1. initially bare Cu(111), after adsorbing 13.7 F per nm², 0.66 nm² cell: r2SCAN+rVV10 (remark: a rebuilt layer, which a real surface needn't reach; from a provisional projection) mean F-Cu ICOHP for added F bonded to 3 Cu -1.25 eV, ICOBI bond index of the F–Cu bonds, averaged over added F with Cu coordination number 3 0.14